DFT results

HgSiTe4Tl2 [#121], neutral hydrogen interstitial defect, supercell size: 32 atoms, reference: pure elements | PBEsol | defect formation energy 0.78 eV
AuPdTi6 [#200] | WC | DOS within ~0.4 eV of EF 1.250 states/eV per atom